Q: What does r²SCAN give for PbTi₃O₇ (P2₁/m)?
A: The theoretical minimum direct band gap is 2.70 eV and the theoretical E_g^SOC is 2.37 eV.

Task: estimate the r2SCAN+rVV10 result for TlH₂SI (Pmma).
Answer: theoretical minimum direct band gap 2.70 eV and theoretical E_g^SOC 2.15 eV

Task: estimate the r²SCAN result for β-Sn2P2O7 (P-1).
Answer: theoretical minimum direct band gap 3.83 eV and theoretical E_g^SOC 3.76 eV